Relaxed structures from a DFT study of the reaction Si-C + HBr → Si-Br + H-C of one molecule with one Si-C bond in hydrogenated amorphous silicon carbide (SiC:H) with 42% H (modelled as Si40C44H60)

They can include metastable forms, forms that only their symmetry keeps from distorting, and reference structures, such as a clean host or a free molecule. Many lattices were held, and may come from another functional. Learned potentials proposed many of the starting structures, and made any amorphous part.

A cell of the film with the gas or its products, at a minimum along the reaction's path (1 Br, 44 C, 61 H and 40 Si atoms), relaxed in r2SCAN+rVV10:
146
Lattice="10.943 0.0954 0.0464 0.0958 11.2304 -0.11 0.0471 -0.1086 11.5707" pbc="T T T"
H 4.71 2.153 0.036
H 0.72 7.348 0.043
Si 9.571 3.133 0.095
C 7.847 3.983 0.103
Si 8.367 5.771 0.097
H 7.157 7.926 0.147
H 7.889 10.906 0.112
H 3.057 1.12 0.19
C 6.867 6.871 0.245
H 5.597 11.052 0.246
Si 3.996 4.4 0.34
H 10.055 9.716 0.43
C 10.845 10.46 0.586
Si 1.574 9.548 0.721
Si 3.078 6.946 0.799
C 1.383 7.697 0.839
H 2.72 3.889 0.898
H 10.556 5.937 1.225
C 4.483 8.126 1.156
C 6.925 1.809 1.513
H 10.603 11.028 1.495
H 5.971 1.268 1.584
C 9.521 5.902 1.581
Si 6.835 3.724 1.696
C 5.279 4.858 1.667
Si 5.792 6.781 1.739
H 0.932 7.402 1.79
H 0.225 2.793 1.914
C 10.073 2.942 1.898
H 3.086 6.022 1.949
H 2.876 11.215 1.979
H 9.336 6.856 2.073
C 2.493 10.211 2.204
H 7.501 1.431 2.372
H 9.675 2.038 2.375
H 4.785 4.566 2.603
Si 3.865 9.029 2.652
Si 9.413 4.474 2.792
H 10.176 8.52 2.757
H 7.636 7.641 3.043
H 1.83 10.318 3.072
C 7.648 4.221 3.333
Br 1.824 4.735 3.288
H 4.649 1.127 3.413
C 6.674 7.22 3.389
H 3.179 7.891 3.371
C 10.416 8.221 3.782
H 9.33 0.188 3.857
H 10.246 7.151 3.903
H 0.552 8.294 3.876
C 4.991 9.711 3.929
H 7.672 3.321 3.973
H 10.176 4.722 4.036
H 4.572 5.569 4.032
H 0.16 10.903 3.992
H 0.978 3.914 4.102
H 2.17 1.506 4.188
H 7.528 0.473 4.424
H 5.267 2.765 4.38
Si 6.956 5.666 4.386
Si 5.098 0.25 4.522
C 10.115 11.048 4.513
Si 6.205 8.543 4.697
C 5.146 5.387 4.95
Si 9.607 9.331 5.029
C 6.786 0.659 5.208
H 2.703 3.706 5.222
H 9.199 5.844 5.225
H 2.473 9.062 5.301
H 2.877 6.714 5.446
H 6.853 1.718 5.466
Si 4.961 3.641 5.527
C 7.776 9.167 5.521
Si 3.879 9.532 5.475
Si 2.512 1.427 5.642
H 9.844 2.325 5.632
C 8.255 5.989 5.769
C 3.84 0.157 5.935
H 0.957 5.818 5.966
Si 10.155 0.944 6.102
C 3.154 3.178 6.082
Si 4.196 6.516 6.112
H 1.319 10.856 6.138
H 0.254 4.22 6.207
C 5.006 8.188 6.246
C 1.044 0.679 6.545
Si 7.415 10.783 6.53
Si 8.405 7.755 6.647
C 0.803 5.028 6.709
H 0.102 8.045 6.735
C 10.103 8.695 6.736
C 6.271 3.698 6.861
Si 7.94 4.594 7.081
H 6.502 2.696 7.234
H 9.996 3.11 7.436
Si 2.418 4.357 7.402
C 8.948 0.323 7.474
H 5.302 1.663 7.534
H 0.152 5.412 7.501
Si 4.524 0.432 7.62
C 3.814 5.605 7.708
C 5.986 10.432 7.833
C 9.106 3.329 8.033
H 1.387 7.168 8.001
Si 5.746 8.535 7.963
H 2.806 9.488 8.067
Si 9.925 10.022 8.116
Si 5.133 4.35 8.22
C 7.474 7.8 8.283
Si 1.366 0.686 8.374
H 0.532 1.81 8.839
H 9.513 3.94 8.847
Si 7.749 6.006 8.845
Si 8.677 1.659 8.886
C 3.217 0.905 8.953
C 1.693 7.37 9.032
C 0.51 10.467 9.044
C 2.157 3.732 9.16
Si 3.42 6.635 9.233
Si 1.881 9.212 9.234
Si 3.743 2.743 9.368
H 1.233 3.198 9.353
Si 8.195 9.193 9.439
C 6.289 4.977 9.522
C 4.861 7.834 9.502
Si 6.552 10.946 9.521
H 0.964 6.885 9.687
C 7.032 1.524 9.803
H 2.129 4.624 9.792
H 10.018 5.383 9.799
C 9.207 6.075 10.033
H 9.628 7.084 10.023
Si 6.539 3.315 10.423
Si 5.589 6.365 10.512
Si 3.455 0.092 10.655
C 9.518 1.454 10.659
Si 10.923 0.265 10.815
H 8.637 8.691 10.763
C 2.725 9.661 10.803
C 5.278 10.616 10.837
C 4.777 2.916 10.947
C 3.8 5.86 10.936
H 1.194 1.001 11.029
Si 4.477 8.933 11.009
H 10.628 3.956 11.1
Si 7.847 1.019 11.474

A cell of the film after the reaction (1 Br, 44 C, 61 H and 40 Si atoms), relaxed in r2SCAN+rVV10:
146
Lattice="10.943 0.0954 0.0464 0.0958 11.2304 -0.11 0.0471 -0.1086 11.5707" pbc="T T T"
H 4.829 2.023 0.044
H 0.843 7.289 -0.029
H 7.977 10.826 0.034
Si 9.692 3.069 0.062
C 7.957 3.896 0.105
Si 8.458 5.691 0.097
H 3.151 1.015 0.216
H 7.202 7.818 0.177
C 6.941 6.757 0.284
H 5.7 10.951 0.278
Si 4.098 4.264 0.415
H 10.176 9.686 0.45
C 10.979 10.411 0.613
Si 1.677 9.449 0.747
C 1.46 7.604 0.817
Si 3.131 6.798 0.873
H 2.85 3.752 1.06
H 10.673 5.852 1.117
C 4.552 7.982 1.211
C 7.081 1.719 1.534
C 9.658 5.846 1.532
H 10.762 10.971 1.53
H 6.138 1.167 1.646
Si 6.995 3.633 1.722
C 5.404 4.729 1.719
H 0.933 7.313 1.726
H 0.424 2.806 1.826
C 10.268 2.919 1.841
Si 5.875 6.652 1.785
H 8.537 8.871 1.804
H 3.039 5.863 2.031
H 9.538 6.813 2.025
H 8.67 10.601 2.012
H 2.977 11.095 2.029
C 2.586 10.092 2.244
H 9.922 2.004 2.338
H 7.693 1.362 2.377
C 8.289 9.694 2.48
H 7.197 9.774 2.524
H 4.922 4.425 2.657
Si 3.937 8.897 2.701
Si 9.632 4.442 2.771
H 7.715 7.473 3.089
H 1.908 10.189 3.101
C 7.86 4.142 3.349
H 4.763 0.993 3.429
C 6.749 7.084 3.438
H 3.248 7.772 3.43
H 9.585 0.615 3.839
H 10.563 4.708 3.905
H 7.904 3.235 3.979
Br 10.746 7.997 3.966
C 5.069 9.581 3.975
H 0.157 10.783 3.963
H 4.686 5.477 4.052
H 2.24 1.343 4.171
Si 9.087 9.547 4.17
H 5.382 2.656 4.378
Si 7.079 5.542 4.417
C 10.103 11.095 4.411
H 7.613 0.49 4.465
Si 5.186 0.123 4.554
Si 6.255 8.394 4.754
C 5.253 5.268 4.969
H 2.723 3.603 5.149
H 9.312 5.744 5.234
C 6.864 0.562 5.262
H 2.542 8.945 5.348
H 2.977 6.558 5.438
Si 5.039 3.525 5.522
C 7.871 9.068 5.515
Si 3.946 9.417 5.513
Si 2.579 1.301 5.625
H 6.869 1.611 5.564
H 9.941 2.187 5.758
C 8.372 5.891 5.788
C 3.92 0.049 5.953
C 3.2 3.086 6.012
H 1.047 5.727 5.963
Si 10.243 0.781 6.142
H 0.368 4.116 6.141
Si 4.284 6.384 6.137
H 1.428 10.692 6.135
C 5.069 8.066 6.287
C 1.136 0.51 6.546
H 11.026 8.354 6.464
Si 8.542 7.681 6.634
Si 7.512 10.663 6.561
C 0.887 4.917 6.683
C 6.346 3.59 6.872
Si 8.023 4.497 7.091
C 10.233 8.316 7.213
H 6.589 2.596 7.256
Si 2.492 4.243 7.384
C 9.051 0.157 7.508
H 5.383 1.558 7.54
H 10.099 3.056 7.487
H 0.212 5.278 7.465
Si 4.608 0.326 7.636
C 3.892 5.481 7.732
C 6.065 10.322 7.854
H 1.566 7.088 7.991
H 10.559 7.6 7.98
Si 5.82 8.421 7.999
C 9.177 3.227 8.05
H 2.905 9.388 8.104
Si 5.216 4.238 8.237
C 7.549 7.72 8.265
Si 10.007 9.901 8.252
Si 1.462 0.559 8.378
H 0.624 1.699 8.796
Si 7.814 5.925 8.838
Si 8.771 1.547 8.892
H 9.527 3.827 8.9
C 3.31 0.793 8.975
C 1.807 7.26 9.045
C 2.24 3.61 9.148
C 0.617 10.371 9.103
H 1.318 3.075 9.35
Si 3.509 6.5 9.28
Si 1.984 9.104 9.274
Si 3.83 2.634 9.389
C 6.369 4.878 9.536
C 4.944 7.708 9.548
Si 8.235 9.091 9.498
Si 6.629 10.841 9.55
H 1.039 6.759 9.641
C 7.121 1.427 9.811
H 2.203 4.513 9.766
H 10.087 5.321 9.784
C 9.27 6.005 10.024
H 9.685 7.016 10.032
Si 6.63 3.22 10.439
Si 5.664 6.24 10.558
Si 3.551 -0.017 10.686
C 9.626 1.372 10.656
Si 0.108 0.114 10.797
H 8.63 8.58 10.834
C 2.828 9.555 10.836
C 5.368 10.502 10.877
H 1.305 0.973 11.034
C 4.867 2.804 10.979
H 10.717 3.889 11.01
C 3.876 5.721 10.999
Si 4.561 8.81 11.057
Si 7.96 0.944 11.466

A cell of the film with the gas or its products, at a minimum along the reaction's path (1 Br, 44 C, 61 H and 40 Si atoms), relaxed in r2SCAN+rVV10:
146
Lattice="10.943 0.0954 0.0464 0.0958 11.2304 -0.11 0.0471 -0.1086 11.5707" pbc="T T T"
C 7.86 3.919 0.038
Si 8.38 5.719 0.034
H 7.2 7.881 0.019
H 3.056 1.069 0.125
H 0.78 7.416 0.095
H 7.805 10.795 0.123
C 6.895 6.835 0.159
H 5.596 10.986 0.204
Si 4.149 4.328 0.409
Br 1.014 4.856 0.415
H 10.117 9.64 0.455
C 10.888 10.41 0.576
Si 1.64 9.553 0.716
Si 3.127 6.869 0.855
C 1.465 7.719 0.892
C 4.535 8.075 1.137
H 3.123 3.704 1.276
H 10.291 6.52 1.431
H 5.939 1.293 1.528
C 6.936 1.754 1.483
H 10.636 11.008 1.462
C 9.377 5.961 1.609
C 10.084 2.86 1.728
Si 6.956 3.673 1.681
C 5.453 4.843 1.664
Si 5.88 6.762 1.695
H 0.208 2.547 1.8
H 1.006 7.447 1.846
H 3.013 11.232 1.914
H 3.108 5.969 2.039
H 9.549 2.022 2.2
H 8.766 6.624 2.221
C 2.594 10.248 2.154
H 7.462 1.308 2.342
H 4.938 4.563 2.589
Si 3.913 9.01 2.611
Si 9.582 4.432 2.677
H 10.118 8.435 2.705
H 7.659 7.71 3.047
H 1.947 10.391 3.029
C 7.829 4.17 3.309
H 3.167 7.91 3.324
H 4.672 1.082 3.385
C 6.733 7.196 3.361
C 10.396 8.155 3.725
H 9.366 0.121 3.805
H 10.586 4.671 3.755
H 0.533 8.243 3.788
H 10.236 7.085 3.859
C 5.028 9.666 3.904
H 7.843 3.274 3.955
H 4.663 5.578 3.97
H 0.19 10.827 3.965
H 2.147 1.388 4.109
H 5.378 2.745 4.268
Si 7.064 5.622 4.332
H 7.547 0.405 4.395
Si 5.121 0.204 4.492
C 10.139 10.982 4.474
Si 6.226 8.49 4.676
C 5.233 5.356 4.883
H 2.699 3.664 5.001
Si 9.622 9.267 4.989
C 6.809 0.6 5.18
H 9.29 5.767 5.224
H 2.943 6.614 5.34
H 2.489 9.014 5.258
H 6.893 1.657 5.44
Si 5.012 3.604 5.412
Si 3.895 9.485 5.434
C 7.796 9.102 5.496
Si 2.515 1.381 5.556
H 9.812 2.26 5.586
C 8.33 5.921 5.739
H 0.992 5.742 5.785
C 3.845 0.116 5.889
C 3.17 3.164 5.876
H 0.309 4.142 6.046
Si 10.157 0.89 6.057
Si 4.245 6.457 6.053
H 1.334 10.836 6.098
C 5.017 8.137 6.207
C 1.052 0.659 6.508
C 0.836 4.967 6.543
Si 7.428 10.71 6.494
Si 8.439 7.689 6.616
H 0.132 7.981 6.693
C 10.132 8.63 6.694
C 6.282 3.64 6.792
Si 7.961 4.522 7.038
H 6.505 2.635 7.158
Si 2.452 4.309 7.24
H 0.172 5.362 7.32
C 8.957 0.245 7.425
H 10.012 3.04 7.422
H 5.322 1.599 7.49
Si 4.532 0.375 7.574
C 3.832 5.548 7.646
C 5.986 10.362 7.79
Si 5.75 8.462 7.93
C 9.103 3.24 7.999
H 2.813 9.379 8.03
H 1.335 7.029 8.056
Si 9.943 9.954 8.07
Si 5.151 4.291 8.154
C 7.485 7.733 8.244
Si 1.374 0.628 8.339
Si 8.661 1.555 8.836
H 0.526 1.725 8.846
H 9.482 3.85 8.827
Si 7.76 5.936 8.8
C 3.229 0.851 8.907
C 2.172 3.667 8.988
C 0.531 10.389 9
C 1.693 7.272 9.061
H 1.227 3.163 9.167
Si 3.427 6.536 9.225
Si 1.893 9.124 9.205
Si 3.755 2.699 9.303
Si 8.211 9.134 9.393
C 6.297 4.91 9.469
C 4.859 7.751 9.472
Si 6.547 10.878 9.475
H 2.128 4.593 9.568
H 10.045 5.324 9.732
C 7.009 1.454 9.757
H 0.994 6.819 9.769
C 9.233 6.01 9.976
H 9.645 7.023 9.96
Si 6.541 3.249 10.372
Si 5.603 6.294 10.478
Si 3.467 0.03 10.602
C 9.456 1.267 10.598
H 10.426 3.659 10.611
H 8.677 8.647 10.715
Si 10.917 0.172 10.771
C 2.741 9.602 10.762
C 5.281 10.549 10.795
C 4.782 2.861 10.903
H 1.157 0.963 10.984
C 3.839 5.769 10.97
Si 4.489 8.86 10.979
Si 7.808 0.896 11.439
H 4.778 1.958 11.518
Si 9.564 2.891 11.506
H 1.482 3.459 11.537

A cell of the film with the gas or its products, at a minimum along the reaction's path (1 Br, 44 C, 61 H and 40 Si atoms), relaxed in r2SCAN+rVV10:
146
Lattice="10.943 0.0954 0.0464 0.0958 11.2304 -0.11 0.0471 -0.1086 11.5707" pbc="T T T"
Si 7.826 1.059 0.052
Si 8.366 5.713 0.131
H 4.792 2.034 0.188
Si 9.565 3.09 0.159
C 7.842 3.925 0.184
H 0.735 7.264 0.161
H 7.139 7.857 0.162
H 3.072 1.007 0.337
C 6.861 6.802 0.297
H 7.908 10.838 0.269
H 5.589 10.888 0.398
Si 4.047 4.305 0.541
H 10.047 9.619 0.559
C 10.837 10.364 0.704
Si 1.569 9.45 0.842
Si 3.061 6.815 0.966
C 1.381 7.606 0.974
H 10.586 5.888 1.12
H 2.901 3.774 1.325
C 4.476 8.01 1.28
C 9.577 5.898 1.546
H 10.603 10.938 1.611
C 7.004 1.762 1.676
H 6.058 1.211 1.785
Si 6.913 3.682 1.818
C 5.368 4.812 1.806
Si 5.841 6.727 1.833
H 0.354 2.902 1.852
C 10.197 2.979 1.924
H 0.904 7.313 1.911
H 9.447 6.879 2.002
H 3 5.882 2.123
H 2.871 11.133 2.084
C 2.501 10.125 2.31
H 7.615 1.404 2.521
H 9.9 2.074 2.47
H 4.866 4.534 2.739
Si 9.546 4.517 2.804
Si 3.876 8.95 2.764
H 10.104 8.533 2.856
H 7.707 7.644 3.106
H 1.845 10.225 3.182
C 7.804 4.222 3.408
C 6.761 7.202 3.467
H 3.179 7.834 3.498
H 4.641 1.096 3.606
H 10.161 7.116 3.943
H 0.522 8.206 3.907
C 10.376 8.181 3.857
H 9.368 0.128 3.989
H 10.411 4.836 3.956
C 5.014 9.644 4.036
H 7.88 3.334 4.061
H 4.682 5.621 4.101
H 0.202 10.851 4.126
H 2.13 1.137 4.247
H 2.471 5.592 4.203
H 5.583 2.812 4.305
Si 7.067 5.646 4.454
H 7.549 0.405 4.568
H 1.096 4.574 4.607
C 10.156 10.989 4.645
Si 5.118 0.174 4.667
H 2.942 3.292 4.699
Si 6.274 8.508 4.794
C 1.758 5.357 4.995
C 5.245 5.373 5.01
H 1.145 6.246 5.18
Si 9.641 9.276 5.155
C 6.804 0.585 5.351
H 9.273 5.734 5.403
Si 5.069 3.584 5.455
H 3.129 6.947 5.51
H 2.529 8.974 5.462
H 6.867 1.644 5.605
C 7.822 9.116 5.646
Si 3.937 9.443 5.611
Si 2.543 1.273 5.673
C 3.255 3.047 5.735
H 9.868 2.255 5.758
C 8.304 5.91 5.893
C 3.878 0.055 6.091
Si 10.185 0.88 6.234
Si 4.346 6.523 6.201
H 1.345 10.792 6.284
C 5.135 8.167 6.372
H 0.073 4.11 6.486
Si 2.412 4.54 6.565
C 1.082 0.624 6.676
Si 7.437 10.712 6.672
Si 8.432 7.687 6.772
C 6.19 3.612 6.935
H 0.131 7.974 6.867
C 10.132 8.621 6.857
Si 7.855 4.511 7.183
H 6.444 2.609 7.28
C 0.764 4.202 7.331
H 9.788 2.969 7.474
C 8.964 0.248 7.602
H 5.273 1.611 7.736
C 3.72 5.496 7.676
Si 4.532 0.352 7.777
H 0.709 3.299 7.927
H 0.417 5.03 7.956
C 6.007 10.372 7.993
C 8.969 3.227 8.141
H 1.288 7.042 8.146
Si 5.77 8.473 8.102
H 2.794 9.368 8.179
Si 9.937 9.948 8.238
Si 5.005 4.252 8.277
C 7.481 7.734 8.406
Si 1.374 0.621 8.508
H 9.467 3.838 8.9
Si 7.67 5.921 8.921
Si 8.643 1.566 9.018
H 0.584 1.767 8.986
C 3.217 0.816 9.113
C 1.635 7.258 9.162
C 0.519 10.391 9.159
Si 3.343 6.469 9.314
Si 1.867 9.106 9.346
Si 3.769 2.614 9.574
C 6.202 4.867 9.589
C 4.809 7.699 9.58
Si 8.221 9.107 9.574
Si 6.563 10.849 9.689
H 9.958 5.268 9.803
H 0.921 6.795 9.847
C 7.023 1.422 9.966
C 9.164 5.972 10.046
H 9.595 6.975 10.002
Br 1.791 3.575 10.251
Si 6.54 3.236 10.535
Si 5.545 6.258 10.61
Si 3.452 -0.03 10.805
C 9.531 1.382 10.769
Si 10.928 0.176 10.937
H 8.704 8.592 10.879
C 2.712 9.545 10.917
C 5.273 10.479 10.977
C 4.816 2.813 11.122
H 10.481 3.985 11.108
C 3.789 5.741 11.079
Si 4.451 8.794 11.116
H 1.213 0.868 11.176

A cell of the film after the reaction (1 Br, 44 C, 61 H and 40 Si atoms), relaxed in r2SCAN+rVV10:
146
Lattice="10.943 0.0954 0.0464 0.0958 11.2304 -0.11 0.0471 -0.1086 11.5707" pbc="T T T"
Si 7.828 1.059 0.049
Si 8.365 5.712 0.13
H 4.795 2.033 0.187
Si 9.566 3.091 0.157
C 7.843 3.924 0.183
H 0.74 7.262 0.154
H 7.14 7.857 0.161
H 3.073 1.007 0.338
C 6.862 6.803 0.296
H 7.91 10.838 0.266
H 5.589 10.89 0.397
Si 4.049 4.303 0.541
H 10.048 9.614 0.555
C 10.836 10.36 0.702
Si 1.569 9.447 0.842
Si 3.062 6.815 0.966
C 1.381 7.604 0.97
H 10.585 5.888 1.119
H 2.907 3.772 1.329
C 4.477 8.01 1.28
C 9.577 5.899 1.545
H 10.598 10.932 1.61
C 7.007 1.761 1.675
H 6.062 1.21 1.786
Si 6.915 3.682 1.817
C 5.37 4.811 1.806
Si 5.843 6.726 1.832
H 0.356 2.903 1.851
C 10.199 2.98 1.922
H 0.9 7.309 1.905
H 9.447 6.879 2
H 3.002 5.882 2.124
H 2.868 11.132 2.086
C 2.5 10.122 2.311
H 7.62 1.405 2.518
H 9.901 2.075 2.467
H 4.867 4.533 2.739
Si 9.546 4.517 2.802
Si 3.877 8.95 2.764
H 10.107 8.532 2.855
H 7.707 7.643 3.107
H 1.843 10.221 3.183
C 7.804 4.221 3.407
C 6.76 7.202 3.467
H 3.18 7.834 3.498
H 4.643 1.097 3.602
H 10.16 7.114 3.94
H 0.522 8.202 3.909
C 10.376 8.179 3.856
H 9.373 0.125 3.985
H 10.413 4.837 3.953
C 5.015 9.644 4.034
H 7.882 3.333 4.059
H 4.68 5.62 4.1
H 0.205 10.845 4.127
H 2.131 1.141 4.246
H 2.446 5.59 4.208
H 5.577 2.81 4.306
Si 7.066 5.644 4.453
H 7.551 0.404 4.566
H 1.077 4.571 4.632
C 10.158 10.986 4.644
Si 5.12 0.175 4.664
H 2.937 3.296 4.704
Si 6.273 8.508 4.793
C 1.744 5.356 5.01
C 5.244 5.372 5.009
H 1.131 6.244 5.199
Si 9.64 9.274 5.153
C 6.806 0.586 5.348
H 9.272 5.733 5.402
Si 5.067 3.584 5.456
H 3.128 6.944 5.506
H 2.528 8.978 5.461
H 6.87 1.645 5.602
C 7.821 9.116 5.644
Si 3.938 9.445 5.609
Si 2.543 1.274 5.673
C 3.252 3.049 5.739
H 9.877 2.255 5.756
C 8.303 5.909 5.892
C 3.879 0.057 6.088
Si 10.188 0.877 6.232
Si 4.344 6.523 6.2
H 1.348 10.789 6.284
C 5.133 8.167 6.37
H 10.997 4.269 6.571
Si 2.409 4.541 6.574
C 1.083 0.621 6.675
Si 7.438 10.712 6.67
Si 8.431 7.686 6.771
C 6.189 3.613 6.935
H 0.128 7.97 6.868
C 10.13 8.619 6.856
Si 7.853 4.511 7.182
H 6.442 2.609 7.279
C 0.765 4.218 7.357
H 9.78 2.965 7.461
C 8.965 0.248 7.6
H 5.274 1.61 7.737
C 3.722 5.497 7.677
Si 4.532 0.353 7.776
H 0.695 3.3 7.927
H 0.454 5.035 8.014
C 6.008 10.371 7.991
C 8.969 3.227 8.136
H 1.302 7.053 8.134
Si 5.769 8.473 8.1
H 2.797 9.371 8.179
Si 9.938 9.947 8.237
Si 5.005 4.253 8.277
C 7.479 7.734 8.405
Si 1.374 0.62 8.506
H 9.475 3.838 8.888
Si 7.669 5.921 8.921
Si 8.645 1.567 9.016
H 0.583 1.768 8.981
C 3.216 0.816 9.113
C 1.637 7.261 9.155
C 0.519 10.39 9.159
Si 3.344 6.47 9.314
Si 1.869 9.108 9.346
Si 3.769 2.613 9.575
C 6.203 4.867 9.588
C 4.81 7.699 9.58
Si 8.221 9.107 9.571
Si 6.563 10.849 9.687
H 9.955 5.267 9.802
H 0.915 6.793 9.829
C 7.025 1.422 9.964
C 9.162 5.972 10.044
H 9.595 6.975 10
Br 1.79 3.565 10.265
Si 6.541 3.236 10.534
Si 5.546 6.258 10.61
Si 3.452 -0.03 10.806
C 9.533 1.383 10.768
Si 10.928 0.174 10.937
H 8.702 8.592 10.877
C 2.713 9.545 10.917
C 5.274 10.48 10.976
C 4.819 2.812 11.122
H 10.479 3.989 11.104
C 3.789 5.74 11.08
Si 4.452 8.794 11.116
H 1.214 0.863 11.179

A cell of the film with the gas or its products, at a minimum along the reaction's path (1 Br, 44 C, 61 H and 40 Si atoms), relaxed in r2SCAN+rVV10:
146
Lattice="11.4474 0.0899 0.2457 0.0923 10.924 -0.1013 0.2457 -0.1011 11.2469" pbc="T T T"
C 1.967 2.409 0.027
Si 3.096 0.906 0.179
H 2.791 9.427 0.38
H 6.256 9.392 0.376
C 2.165 10.332 0.406
C 3.365 5.357 0.468
H 5.451 0.658 0.918
C 9.439 5.048 0.917
C 10.618 2.031 0.959
H 7.352 2.753 1.02
Si 5.133 5.829 0.959
C 8.619 8.062 0.959
Si 10.472 8.666 1.02
H 10.422 5.447 1.205
H 4.833 7.242 1.257
C 4.514 0.924 1.423
Si 9.55 0.543 1.5
H 2.88 5.313 1.456
H 11.282 7.494 1.454
Si 0.828 2.51 1.552
H 5.338 3.616 1.77
H 8.894 4.864 1.85
H 4.666 1.878 1.93
H 0.961 3.922 1.995
Si 1.238 10.398 2.019
H 4.348 0.163 2.195
H 6.99 9.835 2.178
C 10.809 10.127 2.184
H 7.259 0.505 2.35
C 5.577 4.554 2.294
H 6.666 4.531 2.433
H 2.057 8.116 2.472
H 5.52 7.98 2.585
H 7.846 2.06 2.732
Si 7.734 8.664 2.656
C 8.133 1.004 2.781
C 1.363 1.214 2.799
H 6.525 6.58 2.837
H 3.246 9.343 2.892
H 2.425 1.375 3.03
C 2.183 9.083 2.979
H 9.478 2.204 3.224
C 6.323 7.585 3.207
Br 10.186 3.429 3.508
H 8.706 6.202 3.628
H 10.842 7.925 3.601
H 0.833 1.34 3.747
H 3.364 5.083 3.709
H 11.202 5.176 3.942
Si 10.496 9.337 3.893
H 4.428 1.969 3.953
Si 4.715 4.495 3.958
H 1.976 8.937 4.037
H 7.742 3.502 4.056
C 8.672 9.362 4.185
H 0.986 7.009 4.315
Si 8.235 0.375 4.586
H 5.051 9.869 4.613
H 10.583 1.298 4.727
C 4.554 2.753 4.706
C 8.796 6.27 4.722
Si 5.566 7.328 4.899
H 4.156 7.818 4.943
C 7.642 3.474 5.143
Si 10.585 5.655 5.21
H 0.893 10.083 5.242
C 5.592 5.528 5.256
C 0.54 6.715 5.262
C 9.762 1.28 5.442
H 1.971 2.105 5.415
Si 8.432 7.963 5.478
Si 7.428 5.256 5.575
C 11.338 9.737 5.59
Si 6.125 2.493 5.676
H 2.681 5.105 5.684
C 6.709 0.695 5.78
H 1.255 6.099 5.805
Si 5.828 9.967 5.886
Si 3.183 2.696 6.043
Si 9.2 2.997 6.07
C 6.657 8.197 6.14
H 8.131 9.919 6.328
C 3.052 4.49 6.504
Si 11.383 8.143 6.588
Si 10.314 10.918 6.59
C 10.289 4.555 6.733
Si 4.808 4.959 6.889
C 9.582 7.758 6.998
C 8.673 10.355 7.153
H 0.859 2.745 7.272
C 5.736 3.353 7.348
H 4.274 8.863 7.346
H 2.434 4.658 7.385
C 4.798 9.822 7.421
Si 7.516 0.901 7.485
C 7.628 5.655 7.452
H 1.675 6.98 7.583
H 4.04 10.584 7.557
C 8.474 2.516 7.663
H 2.888 0.891 7.839
C 3.404 1.849 7.758
Si 9.382 6.043 7.762
Si 6.57 7.232 7.841
C 0.974 7.771 7.869
H 4.012 7.02 7.981
Si 7.304 3.929 8.135
Si 11.46 3.909 8.086
C 4.9 6.392 8.124
H 1.591 8.636 8.133
H 0.37 0.577 8.238
H 2.751 2.524 8.338
H 0.84 4.963 8.281
Si 8.844 8.939 8.252
C 10.77 0.367 8.421
Si 5.08 2.16 8.639
Si 9.668 1.833 8.887
C 6.437 0.773 9.018
Si 5.874 9.918 8.962
H 2.076 10.1 8.969
H 4.825 6.002 9.147
C 7.24 8.558 9.142
H 2.733 4.261 9.407
C 9.913 6.324 9.607
C 10.847 3.035 9.7
Si 11.559 7.39 9.702
Si 10.166 10.059 9.677
H 10.394 5.366 9.868
H 3.92 0.615 10.077
H 4.984 9.629 10.113
H 1.037 6.435 10.248
H 6.551 6.36 10.201
Si 1.283 10.247 10.218
Si 7.943 1.153 10.252
C 5.044 3.084 10.281
Si 0.57 1.693 10.432
Si 6.781 3.941 10.354
C 11.393 9.031 10.588
Si 3.322 3.744 10.671
H 5.222 2.3 11.027
C 6.882 5.707 11.02
Si 7.835 9.063 11.018
C 8.915 10.663 11.034
C 7.956 2.758 11.234
H 3.144 6.114 11.213
Si 9.817 3.273 11.339
Si 8.746 6.279 11.261
